formula & symmetry & system & theory & nearest-neighbour distance dNN of Ca (neighbour: Se), charge 0 [Å] & Ca dopant offset from the lattice site at q = 0 [Å] & nearest-neighbour distance dNN of Ca (neighbour: Se), charge -2 [Å] & Ca dopant offset from the lattice site at q = -2 [Å] \\
\hline
cristobalite-like GeSe2 & I-42d & Ca on Ge's site & r²SCAN+rVV10 & 2.76 & 1.98 & 2.79 & 0.04 \\